Relaxed structures from a DFT study of MgCp2 adsorbed on bare monoclinic HfO2(-111)

They can include metastable forms and reference structures, such as a clean host or a free molecule. Learned potentials proposed many of the starting structures, and made any amorphous part.

A slab (C10H10Hf36MgO72), relaxed in r2SCAN+rVV10 with the first 36 atoms held:
129
Lattice="11.8704 0 0 -4.9449 11.0328 0 0 0 30" pbc="T T F"
O 7.925 3.174 5
O 2.319 6.852 5
O -3.286 10.529 5
O 10.59 0.415 5.448
O 4.985 4.093 5.448
O -0.62 7.771 5.448
O 4.385 0.5 5.553
O -1.22 4.177 5.553
O 5.045 7.855 5.553
O 8.164 0.628 5.949
Hf 9.442 2.306 5.904
O 2.559 4.306 5.949
Hf 3.837 5.984 5.904
O -3.046 7.983 5.949
Hf -1.768 9.662 5.904
O 1.771 1.988 6.135
O 8.036 5.665 6.135
O 2.431 9.343 6.135
Hf 3.791 2.556 6.16
Hf -1.815 6.234 6.16
Hf 4.451 9.911 6.16
Hf 6.25 0.095 6.445
Hf 0.579 0.316 6.425
Hf 0.645 3.773 6.445
Hf 6.844 3.994 6.425
Hf 6.91 7.45 6.445
Hf 1.239 7.671 6.425
O 5.826 2.099 6.943
O 0.221 5.776 6.943
O 6.486 9.454 6.943
O -0.571 2.208 7.154
O 5.695 5.886 7.154
O 0.089 9.564 7.154
O 8.513 3.061 7.492
O 2.908 6.738 7.492
O -2.697 10.416 7.492
O 3.735 2.874 8.128
O -1.874 6.568 8.132
O 4.381 10.248 8.123
O 6.631 0.179 8.497
O 1.026 3.849 8.497
O 7.299 7.517 8.499
O 0.231 0.273 8.724
O 6.499 3.932 8.736
O 0.893 7.622 8.729
Hf 5.502 2.011 9.046
Hf -0.129 5.702 9.025
Hf 6.156 9.377 9.026
O 4.215 0.425 9.239
O -1.39 4.105 9.242
O 4.888 7.781 9.222
Hf -0.291 2.244 9.291
Hf 5.984 5.899 9.265
Hf 0.377 9.594 9.271
Hf 8.529 3.502 9.516
O 4.029 5.341 9.537
Hf 2.938 7.219 9.491
Hf -2.687 10.864 9.499
O 9.641 1.678 9.554
O -1.564 9.028 9.569
Hf 8.354 0.103 9.749
Hf 2.77 3.756 9.718
Hf -2.852 7.458 9.756
O 1.769 1.819 10.063
O 8.058 5.491 10.072
O 2.428 9.198 10.062
O 7.229 1.917 10.316
O 1.615 5.592 10.27
O -3.987 9.293 10.267
O 4.506 2.89 10.618
O -1.071 6.597 10.621
O 5.168 10.297 10.569
O -0.246 2.687 11.318
O 5.977 6.258 11.269
O 0.4 10.048 11.286
O 3.234 7.216 11.595
O 8.868 3.507 11.703
O -2.478 10.919 11.677
O 2.423 3.658 11.819
O -3.189 7.383 11.831
O 8.04 0.001 11.869
Hf 1.457 1.762 12.284
Hf 7.691 5.441 12.31
Hf 2.027 5.662 12.314
Hf 2.065 9.127 12.356
Hf 7.675 1.981 12.525
O 6.291 8.733 12.467
Hf -3.605 9.34 12.484
Hf 5.103 10.443 12.529
Hf 4.493 3.215 12.576
O 6.485 3.774 12.565
Hf -1.104 6.942 12.571
O 0.926 7.447 12.668
O 5.703 1.46 12.775
O 0.12 5.131 12.83
Hf 5.073 7.099 12.823
O 0.184 0.094 12.879
Hf -1.204 3.557 12.896
Hf -0.515 10.825 12.858
O -1.607 8.921 13.129
O 9.741 1.425 13.174
O 3.876 5.246 13.214
O 3.285 1.686 13.302
O -2.297 5.441 13.251
O 3.918 8.965 13.336
O 6.623 6.293 13.748
O 0.379 2.6 13.818
O 1.005 9.984 13.783
Mg 11.301 1.122 14.592
H 7.708 4.346 14.688
H -3.459 8.076 14.728
C 8.254 3.46 14.975
C -3.881 9.034 15.022
H 6.643 1.909 15.085
C 7.684 2.182 15.21
H 5.877 8.435 15.381
H -2.091 10.33 15.37
C 9.571 3.456 15.48
C 6.656 9.177 15.469
C -3.158 10.179 15.46
H -1.68 4.337 15.607
C 8.634 1.411 15.917
C 9.783 2.193 16.103
C -4.039 11.027 16.139
C 6.543 10.393 16.152
H 8.477 0.394 16.251
H 1.184 0.905 16.655
H 5.683 10.701 16.73
H 10.623 1.96 16.751
